Simulation summary

DFT (PBEsol) gives Co substituting for Al at the Σ3 (111)[11̄0] symmetric tilt grain boundary in NiAl with the CsCl structure (solute coverage of one atom per 0.57 nm²) (remark: not checked against measurements) a solute binding energy at the most stable site relative to a substitutional site in bulk NiAl, negative if bound of -0.07 eV.

r2SCAN meta-GGA gives Al occupying Ni sites at the coincidence-lattice interface of NiAl(110) against Ta-terminated TaN(0001) (WC structure) (substituting on the most open Ni site, one antisite atom per 1.51 nm², matched at 13:20 surface cells, rotated by 16.1°, TaN strained by 1.5% and -0.6%) (remark: not checked against measurements; an idealized interface, with no sites tried inside the TaN) an E_seg relative to a substitutional site in bulk NiAl (negative if bound) of -0.63 eV.

DFT (PBEsol) predicts that Ti on the Ni site at the coincidence interface between NiAl(110) and O-terminated α-quartz SiO₂(0001) (area per solute 1.74 nm², supercell with 15:8 surface cells, rotation angle 30°, in-plane strains in SiO₂ of 2.9% and 0.8%) (remark: not checked against measurements; an idealized interface, with no sites tried inside the SiO2; the partner has distorted) has a solute binding energy at the most stable site relative to a substitutional site in bulk NiAl, negative if bound of -2.84 eV.